Calculated properties

| Crystal | Method | Remark | log10(k′/s⁻¹), with k′ the pseudo-first-order rate constant at 100 Pa co-reactant and 200 °C | log10(k′/s⁻¹), with k′ the pseudo-first-order rate constant at 100 Pa co-reactant and 300 °C | log10(k′/s⁻¹), with k′ the pseudo-first-order rate constant at 100 Pa co-reactant and 400 °C |
|---|---|---|---|---|---|
| the gas-phase reaction InMe3 + NH3 → InMe2(NH2) + CH4 | transition-state theory on r2SCAN-D4//PBE0-D3(BJ) | not checked against measurements; the barrier from the reactants' complex may be much higher | -3.3 | -2.2 | -1.4 |
| the gas-phase reaction BiMe3 + NH3 → BiMe2(NH2) + CH4 | transition-state theory on ωB97M(2)//PBE0-D3(BJ) | not checked against measurements; the barrier from the reactants' complex may be much higher | -17.2 | -13.6 | -11.0 |
| gas-phase reaction MoCl5 + H2O → MoCl4(OH) + HCl | transition-state theory on CCSD(T)//PBE0-D3(BJ) | not checked against measurements; the barrier from the reactants' complex may be much higher | 0.3 | 0.7 | 1.1 |
| gas-phase reaction Hf(OiPr)4 + NH3 → Hf(NH2)(OiPr)3 + iPrOH | transition-state theory on r2SCAN-D4//PBE0-D3(BJ) | not checked against measurements; the saddle lies below the separated products; the barrier from the reactants' complex may be much higher | -3.1 | -2.4 | -1.9 |
| the gas-phase reaction IrCl3 + NH3 → IrCl2(NH2) + HCl | transition-state theory on ωB97M(2)//PBE0-D3(BJ) | not checked against measurements; the products need a change of spin; the barrier from the reactants' complex may be much higher | 2.4 | 2.5 | 2.7 |
| gas-phase reaction MoCpMe(CO)3 + H2 → MoHMe(CO)3 + CpH | transition-state theory on r2SCAN-D4//PBE0-D3(BJ) | not checked against measurements; the saddle lies below the separated products; oxidative addition wasn't searched | -20.5 | -16.1 | -13.0 |
| the gas-phase reaction Sc(OMe)3 + NH3 → Sc(NH2)(OMe)2 + MeOH | transition-state theory on ωB97M(2)//PBE0-D3(BJ) | not checked against measurements; the saddle lies below the separated products; the reactants first form a complex; the barrier from the reactants' complex may be much higher | -0.6 | 0.9 | 2.0 |
| gas-phase reaction MgMe2 + NH3 → MgMe(NH2) + CH4 | transition-state theory on CCSD(T)//PBE0-D3(BJ) | not checked against measurements; the barrier from the reactants' complex may be much higher | 1.5 | 1.9 | 2.2 |